{"formula": "rhombohedral tetracesium lead hexabromide", "xc": "r2SCAN+rVV10", "√⟨u²⟩ per Cartesian component for Cs at 0 K [Å]": 0.053, "√⟨u²⟩ per Cartesian component for Pb at 0 K [Å]": 0.041, "√⟨u²⟩ per Cartesian component for Br at 0 K [Å]": 0.058}
{"formula": "gold(I) fluoride (AuF)", "sg": "Pnma", "xc": "r2SCAN+rVV10", "√⟨u²⟩ per Cartesian component for Au at 0 K [Å]": 0.032, "√⟨u²⟩ per Cartesian component for F at 0 K [Å]": 0.063}
{"formula": "rubidium perbromate (RbBrO₄)", "sg": "Pnma", "xc": "r2SCAN meta-GGA", "√⟨u²⟩ per Cartesian component for Rb at 0 K [Å]": 0.058, "√⟨u²⟩ per Cartesian component for Br at 0 K [Å]": 0.050, "√⟨u²⟩ per Cartesian component for O at 0 K [Å]": 0.083}
{"formula": "tetragonal potassium bifluoride", "xc": "r2SCAN meta-GGA", "√⟨u²⟩ per Cartesian component for K at 0 K [Å]": 0.062, "√⟨u²⟩ per Cartesian component for H at 0 K [Å]": 0.126, "√⟨u²⟩ per Cartesian component for F at 0 K [Å]": 0.076}
{"formula": "LaNi₂Si", "sg": "R3̄m", "xc": "r2SCAN meta-GGA", "√⟨u²⟩ per Cartesian component for La at 0 K [Å]": 0.039, "√⟨u²⟩ per Cartesian component for Ni at 0 K [Å]": 0.044, "√⟨u²⟩ per Cartesian component for Si at 0 K [Å]": 0.051}
{"formula": "barium triflate (BaC₂S₂O₆F₆)", "sg": "C2/c", "xc": "r2SCAN+rVV10", "√⟨u²⟩ per Cartesian component for Ba at 0 K [Å]": 0.042, "√⟨u²⟩ per Cartesian component for C at 0 K [Å]": 0.064, "√⟨u²⟩ per Cartesian component for S at 0 K [Å]": 0.048, "√⟨u²⟩ per Cartesian component for O at 0 K [Å]": 0.069, "√⟨u²⟩ per Cartesian component for F at 0 K [Å]": 0.085}
{"formula": "erbium stannate pyrochlore", "xc": "r2SCAN meta-GGA", "√⟨u²⟩ per Cartesian component for Er at 0 K [Å]": 0.032, "√⟨u²⟩ per Cartesian component for Sn at 0 K [Å]": 0.028, "√⟨u²⟩ per Cartesian component for O at 0 K [Å]": 0.054}
{"formula": "GeSi", "sg": "P3̄m1", "xc": "r2SCAN meta-GGA", "√⟨u²⟩ per Cartesian component for Ge at 0 K [Å]": 0.040, "√⟨u²⟩ per Cartesian component for Si at 0 K [Å]": 0.049}
{"formula": "Gd₄Hf₃O₁₂", "sg": "P1̄", "xc": "r2SCAN meta-GGA", "√⟨u²⟩ per Cartesian component for Gd at 0 K [Å]": 0.030, "√⟨u²⟩ per Cartesian component for Hf at 0 K [Å]": 0.027, "√⟨u²⟩ per Cartesian component for O at 0 K [Å]": 0.054}
{"formula": "KSnSb", "sg": "P63mc", "xc": "r2SCAN+rVV10", "√⟨u²⟩ per Cartesian component for K at 0 K [Å]": 0.069, "√⟨u²⟩ per Cartesian component for Sn at 0 K [Å]": 0.045, "√⟨u²⟩ per Cartesian component for Sb at 0 K [Å]": 0.045}
{"formula": "bismuth oxide (Bi₂O₃)", "sg": "P2₁/c", "xc": "r2SCAN meta-GGA", "√⟨u²⟩ per Cartesian component for Bi at 0 K [Å]": 0.034, "√⟨u²⟩ per Cartesian component for O at 0 K [Å]": 0.064}
{"formula": "MgGa₂TeO₆", "sg": "C2/c", "xc": "r2SCAN meta-GGA", "√⟨u²⟩ per Cartesian component for Mg at 0 K [Å]": 0.052, "√⟨u²⟩ per Cartesian component for Ga at 0 K [Å]": 0.037, "√⟨u²⟩ per Cartesian component for Te at 0 K [Å]": 0.032, "√⟨u²⟩ per Cartesian component for O at 0 K [Å]": 0.056}